Calculations on TaNbC2 (space group P4/nmm) with MACE-MPA-0 (machine-learned potential) yield an incompressibility of 355 GPa. Calculations on LuH2Br (space group R-3m) with rVV10 yield an incompressibility of 43 GPa. Calculations on CsHg2TlTe2Se2 (space group C2) with GGA-PBEsol yield an incompressibility of 13 GPa. With optPBE-vdW, we obtain for MoYN3 (space group Cmcm) an incompressibility of 144 GPa. With PET-OMat-S (machine-learned potential), we obtain for Al2Pd7Sr3 (space group R-3m) an incompressibility of 79 GPa. Calculations on Mg3CdTe4 (space group Pm-3m) with GGA-PBEsol yield an incompressibility of 52 GPa. Calculations on Al2MoZr3N2 (space group P3m1) with PET-OMat-S (machine-learned potential) yield an incompressibility of 138 GPa. With SOGGA, we obtain for Ti8C3P2N3 (space group P-3m1) an incompressibility of 243 GPa.